r2SCAN+U run on Ni₂AuF₆ [#14] finished: cell volume per atom = 12 A^3/atom